Ir7CoGe8 (R3, rhombohedral); PBEsol; energy of mixing from CoGe and IrGe in the P213 structure: 10.38 meV/atom